Calculated properties

With HSE, we obtain for BeSO4 (I-4) a calculated VBM–CBM gap of 9.14 eV. Calculations on CrAsO4 (Pnma) with r2SCAN+rVV10 yield a crystallographic density Dx of 4.79 g/cm3, an E_hull (compound itself excluded from the hull) of 45 meV per atom and an E_coh of 4.83 eV/atom.